[r²SCAN+rVV10] orthorhombic (Pca2_1) Hf0.5Zr0.5O2(001) ferroelectric capacitor with W(110) electrodes at zero bias, 8 cation planes thick, ordered alloy, bcc W strained to fit the film, single domain, polarization counted from cubic fluorite, with Ge in place of all the outermost cations at its top interface, polarized toward the top interface, at the interface that the polarization points away from (remark: not checked against measurements; an interface reacted): areal density of contacts from the film's Hf to the electrode's W = 15.1 per nm², shortest length of contacts from the film's Hf to the electrode's W = 2.94 Å, mean length of contacts from the film's Hf to the electrode's W = 3.51 Å